Q: What does r2SCAN give for tetragonal Ni-Au compound Ni3Au4 (space group No. 139)?
A: The first-neighbor distance r(Ni–Ni) is 2.39 Å and the first-neighbor distance r(Ni–Au) is 2.64 Å.

Task: estimate the r²SCAN+rVV10 result for Ba2Pd2Bi (space group Immm).
Answer: ωp 3.27 eV, vF,rms 5.01 ×10⁵ m/s, product of resistivity and mean free path 24.7 ×10⁻¹⁶ Ω m², lowest plasma frequency ωp 1.52 eV, highest plasma frequency ωp in any direction 4.52 eV and figure of merit ρλ along the optimal transport axis 13.8 ×10⁻¹⁶ Ω m²